We ran rVV10 on C10H10Cl2CdN6O2 (space group P-1) (remark: doubtful) and found that its hole effective mass (harmonic mean over directions) is 2.717 m₀.
We ran GGA-PBEsol on MgZnSSe (space group R3m) (-1% biaxial strain parallel to (10-10)) and found that its a is 4.015 Å, its cell length c is 19.35 Å, its mass density is 3.739 g/cm3, its mean nearest-neighbour distance is 2.375 Å, its smallest first-neighbour distance of sulfur is 2.315 Å and its distance from sulfur to the furthest atom in its first coordination sphere is 2.430 Å.